CdAs (Pbca): calculated and measured properties

Density. Calculations give 6.285 g/cm³ with PBE, 6.61 g/cm³ with r2SCAN+rVV10, 6.703 g/cm³ with PBEsol, 6.49 g/cm³ with r2SCAN and 6.59 g/cm³ with r2SCAN+D4. Measurements give 6.63 g/cm³ (orthorhombic).